DFT results

Ta3VOs4Ir4Zn4 [P-43m] by r2SCAN => average volume per atom 14.5 Å³ per atom